According to B2GP-PLYP-D3(BJ)//ωB97X-D3(BJ), gaseous CoCp(C4H6)⁻ (doublet, rearranged, anion of: (butadiene)(cyclopentadienyl)cobalt) (remark: a ground state's spin is unsure; spin-contaminated) has a ΔE_elec (quartet − doublet) of 0.64 eV.